First-principles data

[r2SCAN with semicore states] a-Ga-Zn-O (cation ratio Ga:Zn = 1:1), O atom (bonded to 1 Ga and 2 Zn at 1.81 to 1.98 Å) (the higher in coupling of 2 such), pristine, quenched model 5 (remark: such values missed their lab check; a learned potential made the glass): nuclear quadrupole coupling constant C_Q of ¹⁷O = 5.26 MHz
[r2SCAN] amorphous In-Ga-Zn oxide (In:Ga:Zn = 1:2:1), O atom (bonded to 2 Ga and 1 Zn; 2.76 Å from the defect) at an O vacancy with one H 2.4 Å away (charge -1; as H on metal; the missing O was bonded to 3 Ga; the metals nearest to the vacant site are Ga at 1.4 Å, Zn at 2.0 Å, Ga at 2.3 Å, Zn at 3.0 Å and Ga at 3.2 Å) (remark: such values missed their lab check; a learned potential made the glass; metals trap two of the electrons, and in HSE06 such forms are almost never as stable as charge +1): nuclear quadrupole coupling constant C_Q of ¹⁷O = 5.18 MHz, electric field gradient asymmetry parameter = 0.73
[r2SCAN] a-In-Zn-O (cation ratio In:Zn = 1:5), O atom (of a hydroxyl; neighbours Zn at 1.95 Å (which has 4 O), Zn at 2.07 Å (4 O), Zn at 2.17 Å (4 O); H at 1.011 Å; 1.01 Å from the defect) at interstitial H (charge +1; as a hydroxyl; nearest metals Zn at 2.3 Å, Zn at 2.4 Å, Zn at 2.8 Å, Zn at 2.8 Å and Zn at 2.8 Å) (remark: such values missed their lab check; a learned potential made the glass): nuclear quadrupole coupling constant C_Q of ¹⁷O = -3.97 MHz, electric field gradient asymmetry parameter = 0.58
[LAK on r2SCAN geometries] a-Ga-Zn-O (cation ratio Ga:Zn = 5:1), O atom (bonded to 2 Ga and 1 Zn at 1.83 to 1.91 Å) (the higher in coupling of 2 such), pristine, quenched model 6 (remark: such values missed their lab check; a learned potential made the glass): nuclear quadrupole coupling constant C_Q of ¹⁷O = 4.74 MHz
[HSE06 on r2SCAN geometries] a-In-Zn-O (cation ratio In:Zn = 5:1), O atom (bonded to 3 In and 1 Zn; 3.03 Å from the defect) at an O vacancy (charge +2; the missing O was bonded to 3 In and 1 Zn; nearest metals Zn at 1.3 Å, In at 2.3 Å, In at 2.4 Å, In at 2.9 Å and Zn at 3.2 Å) (remark: such values missed their lab check; a learned potential made the glass; includes a lasting rearrangement of the glass): nuclear quadrupole coupling constant C_Q of ¹⁷O = -1.54 MHz
[LAK on r2SCAN geometries] a-In-Zn-O (cation ratio In:Zn = 2:1), O atom (bonded to 3 In and 1 Zn at 2.00 to 2.28 Å), pristine, quenched model 6 (remark: such values missed their lab check; a learned potential made the glass): nuclear quadrupole coupling constant C_Q of ¹⁷O = 2.20 MHz
[r2SCAN] a-In-Ga-O (cation ratio In:Ga = 1:2), O atom (bonded to 1 In and 2 Ga; 3.32 Å from the defect) at an O vacancy (charge 0; the missing O was bonded to 3 In and 1 Ga; nearest metals Ga at 1.8 Å, In at 2.0 Å, In at 2.0 Å, In at 2.8 Å and In at 3.6 Å) (remark: such values missed their lab check; a learned potential made the glass): nuclear quadrupole coupling constant C_Q of ¹⁷O = 4.12 MHz, electric field gradient asymmetry parameter = 0.33
[r2SCAN] amorphous In-Ga-Zn oxide (In:Ga:Zn = 4:1:1), O atom (bonded to 4 In; 3.89 Å from the defect) at an O vacancy (charge +2; the missing O was bonded to 3 In; nearest metals In at 2.3 Å, In at 2.4 Å, In at 2.8 Å, In at 3.6 Å and In at 3.6 Å) (remark: such values missed their lab check; a learned potential made the glass; includes a lasting rearrangement of the glass): nuclear quadrupole coupling constant C_Q of ¹⁷O = 4.30 MHz, electric field gradient asymmetry parameter = 0.61